Calculated properties

[r2SCAN] LaYbAl3O7 (No. 4): mean Bader charge (La) = 2.19 e, mean Bader charge (Yb) = 1.70 e, mean Bader charge (Al) = 2.55 e, mean Bader charge (O) = -1.65 e
[r2SCAN] GaPO4 (No. 148): mean Bader charge (Ga) = 2.09 e, mean Bader charge (P) = 3.93 e, mean Bader charge (O) = -1.50 e
[r2SCAN] ScMgZrIr (No. 216): mean Bader charge (Sc) = 1.53 e, mean Bader charge (Mg) = 1.38 e, mean Bader charge (Zr) = 1.21 e, mean Bader charge (Ir) = -4.12 e
[r2SCAN] Ba4In3Ge (No. 25): mean Bader charge (Ba) = 1.17 e, mean Bader charge (In) = -1.06 e, mean Bader charge (Ge) = -1.51 e
[r2SCAN+U] GdFeGeO5 (Pbam): mean Bader charge (Gd) = 2.22 e, mean Bader charge (Fe) = 1.93 e, mean Bader charge (Ge) = 2.49 e, mean Bader charge (O) = -1.33 e
[r2SCAN] ordered AgGa0.5Al1.5 (No. 11): mean Bader charge (Ag) = -1.10 e, mean Bader charge (Ga) = -0.70 e, mean Bader charge (Al) = 0.97 e
[r2SCAN] PbNbS2 (No. 194): mean Bader charge (Pb) = 0.39 e, mean Bader charge (Nb) = 1.61 e, mean Bader charge (S) = -1.00 e
[r2SCAN+rVV10] HgSb2F12 (No. 2): mean Bader charge (Hg) = 1.45 e, mean Bader charge (Sb) = 3.39 e, mean Bader charge (F) = -0.69 e
[r2SCAN+rVV10] Cs3Pu3SbS8 (No. 166): mean Bader charge (Cs) = 0.81 e, mean Bader charge (Pu) = 1.89 e, mean Bader charge (Sb) = 1.30 e, mean Bader charge (S) = -1.17 e
[r2SCAN] ZrPd3Si3 (Cmcm): mean Bader charge (Zr) = 1.56 e, mean Bader charge (Pd) = -0.60 e, mean Bader charge (Si) = 0.08 e
[r2SCAN+rVV10] CsMnTe2 (No. 12): mean Bader charge (Cs) = 0.76 e, mean Bader charge (Mn) = 0.89 e, mean Bader charge (Te) = -0.83 e
[r2SCAN] HfTi3Mn4 (P4/mmm): mean Bader charge (Hf) = 0.91 e, mean Bader charge (Ti) = 1.01 e, mean Bader charge (Mn) = -0.98 e
[r2SCAN] Ba5In9 (Cmcm): mean Bader charge (Ba) = 1.17 e, mean Bader charge (In) = -0.65 e
[r2SCAN] Cr5B2As (No. 140): mean Bader charge (Cr) = 0.72 e, mean Bader charge (B) = -1.14 e, mean Bader charge (As) = -1.31 e
[r2SCAN] CaMn6Ge6 (No. 191): mean Bader charge (Ca) = 1.30 e, mean Bader charge (Mn) = 0.28 e, mean Bader charge (Ge) = -0.50 e
[r2SCAN] La2Ni4GaSn3 (P-4m2): mean Bader charge (La) = 1.54 e, mean Bader charge (Ni) = -0.59 e, mean Bader charge (Ga) = -0.09 e, mean Bader charge (Sn) = -0.20 e
[r2SCAN] CdBeSe2 (I-42d): mean Bader charge (Cd) = 0.81 e, mean Bader charge (Be) = 1.64 e, mean Bader charge (Se) = -1.22 e
[r2SCAN] Co7Ni3 (No. 38): mean Bader charge (Co) = 0.07 e, mean Bader charge (Ni) = -0.17 e
[r2SCAN+U] Ba4MnRuO8 (No. 65): mean Bader charge (Ba) = 1.55 e, mean Bader charge (Mn) = 1.81 e, mean Bader charge (Ru) = 2.04 e, mean Bader charge (O) = -1.26 e
[r2SCAN+rVV10] Ba4RhNBr2 (P2/m): mean Bader charge (Ba) = 1.26 e, mean Bader charge (Rh) = -1.52 e, mean Bader charge (N) = -1.84 e, mean Bader charge (Br) = -0.83 e
[r2SCAN] Mg6NiCu (No. 38): mean Bader charge (Ni) = -3.37 e, mean Bader charge (Cu) = -2.81 e
[r2SCAN+U] beta-VO(SO4) (No. 62): mean Bader charge (V) = 2.23 e, mean Bader charge (S) = 4.14 e, mean Bader charge (O) = -1.27 e
[r2SCAN] Zr6Zn23As (No. 225): mean Bader charge (Zr) = 1.44 e, mean Bader charge (Zn) = -0.30 e, mean Bader charge (As) = -1.76 e
[r2SCAN] Y3Ga2Si2 (No. 12): mean Bader charge (Y) = 1.57 e, mean Bader charge (Ga) = -0.95 e, mean Bader charge (Si) = -1.40 e